DFT results

tetragonal NaAg$_2$BN$_2$ (I4/mmm, #139) was studied in PET-OMat-S (machine-learned potential), where its lowest zone-centre optic mode frequency (negative when imaginary) equals -59.70 1/cm.